KBi₂NbO₆ (C2/m, #12) by r2SCAN meta-GGA -> calculated energy band gap 3.27 eV